First-principles data

When PtCo2Ru2Si10 (R3m) is calculated with MACE-MPA-0 (machine-learned potential), the atomic volume is 14.5 Å³/atom.
We ran HSE on ordered ZnSe0.5Te0.25S0.25 (Pmm2) (remark: doubtful: it includes the strain energy of another functional's geometry) and found that its energy difference ΔE with respect to the I-42m ordered configuration is 4.151 meV/atom.
We ran PBE+D3(BJ) on hafnium diselenide (HfSe2) (Pca21) and found that its atomic volume is 22.3 Å³/atom.
We ran SevenNet-0 (machine-learned potential) on Ti2HfN3 (I4/mmm) and found that its c44 is 79.90 GPa, its Poisson's ratio (Hill) is 0.313, its polycrystalline P-wave velocity is 7.344 km/s, its transverse elastic wave velocity in the polycrystal is 3.828 km/s and its Debye characteristic temperature from elastic data is 583.5 K.